DFT results

Within r²SCAN and HSE06, LiEuPS₄ [I4₁/acd] is found to have an electronic permittivity of 4.14, an ionic permittivity of 2.89, a refractive index of 2.04, a birefringence of 0.023, a reflectance below the gap of 0.116 and an electronic polarisability of 19.9 Å³ per formula unit. Within HSE06, GeF₂ [P2₁2₁2₁] is found to have an electronic permittivity of 2.95, a refractive index of 1.72, a birefringence of 0.067, a reflectance below the gap of 0.070 and an electronic polarisability of 4.30 Å³ per formula unit. CoFeF₄ [P2₁/c] was studied in r²SCAN+U and HSE06, where its electronic permittivity equals 2.40, its ionic permittivity equals 3.82, its refractive index equals 1.55, its birefringence equals 0.016, its reflectance below the gap equals 0.047 and its electronic polarisability equals 5.45 Å³ per formula unit. ZnV₂O₂F₈ [P1̄] was studied in HSE06, where its electronic permittivity equals 2.40, its refractive index equals 1.55, its birefringence equals 0.027, its reflectance below the gap equals 0.046 and its electronic polarisability equals 13.2 Å³ per formula unit. Within HSE06, Cs₂TlFeF₆ [Fm3̄m] is found to have an electronic permittivity of 2.62, a refractive index of 1.62, a birefringence of 0.000, a reflectance below the gap of 0.056 and an electronic polarisability of 16.4 Å³ per formula unit. Mn4Ta2O9 [P-3c1] was studied in HSE06, where its electronic permittivity equals 4.28, its refractive index equals 2.07, its birefringence equals 0.065, its reflectance below the gap equals 0.121 and its electronic polarisability equals 22.0 Å³ per formula unit. Within r²SCAN+U and HSE06, CoTi₃Sn₂(PO₄)₆ [P1] is found to have an electronic permittivity of 3.45, an ionic permittivity of 8.98, a refractive index of 1.86, a birefringence of 0.032, a reflectance below the gap of 0.090 and an electronic polarisability of 50.4 Å³ per formula unit. La₂MgPdO₆ [P2₁/c] was studied in r2SCAN, where its electronic permittivity equals 5.51, its ionic permittivity equals 14.5, its refractive index equals 2.35, its birefringence equals 0.031, its reflectance below the gap equals 0.162 and its electronic polarisability equals 17.7 Å³ per formula unit. Within r2SCAN, Cu₂MgRh₄S₈ [R3̄m] is found to have an electronic permittivity of 15.1, an ionic permittivity of 5.98, a refractive index of 3.89, a birefringence of 0.056, a reflectance below the gap of 0.349 and an electronic polarisability of 48.8 Å³ per formula unit. Within r²SCAN and r²SCAN+rVV10, Bi₂Ge₂Te₅ [R3m] is found to have an electronic permittivity of 30.8, an ionic permittivity of 27.0, a refractive index of 5.55, a birefringence of 1.113, a reflectance below the gap of 0.482 and an electronic polarisability of 61.9 Å³ per formula unit. Within r²SCAN+U and HSE06, MnTeO₃ [Pnma] is found to have an electronic permittivity of 4.48, an ionic permittivity of 12.5, a refractive index of 2.12, a birefringence of 0.137, a reflectance below the gap of 0.128 and an electronic polarisability of 8.43 Å³ per formula unit. Within r2SCAN, ZrFeIrAl [F-43m] is found to have an electronic permittivity of 30.9, an ionic permittivity of 13.4, a refractive index of 5.56, a birefringence of 0.000, a reflectance below the gap of 0.483 and an electronic polarisability of 12.8 Å³ per formula unit. YTiBO₅ [C2/c] was studied in HSE06, where its electronic permittivity equals 4.38, its refractive index equals 2.09, its birefringence equals 0.071, its reflectance below the gap equals 0.125 and its electronic polarisability equals 10.4 Å³ per formula unit. Within HSE06, BaAu₂O₄ [I4₁/a] is found to have an electronic permittivity of 5.28, a refractive index of 2.30, a birefringence of 0.318, a reflectance below the gap of 0.155 and an electronic polarisability of 15.1 Å³ per formula unit. Within HSE06, BaCaB2O5 [P21/c] is found to have an electronic permittivity of 2.73, a refractive index of 1.65, a birefringence of 0.074, a reflectance below the gap of 0.061 and an electronic polarisability of 10.8 Å³ per formula unit. Within r2SCAN, Y₃AlS₆ [Cmc2₁] is found to have an electronic permittivity of 5.68, an ionic permittivity of 6.73, a refractive index of 2.38, a birefringence of 0.044, a reflectance below the gap of 0.167 and an electronic polarisability of 33.2 Å³ per formula unit.